Calculated properties

With r²SCAN+D3(BJ), we obtain for Se (R-3) a calculated density of 4.788 g cm⁻³, a mean NN distance of 2.367 Å, an a of 11.26 Å, a unit-cell parameter c of 4.488 Å and a shortest Se nearest-neighbor distance of 2.367 Å. Measurements on Se (R-3) find a density of 4.71 g/cm³ (rhombohedral Se6) and a = 11.36, c = 4.43 Å (rhombohedral).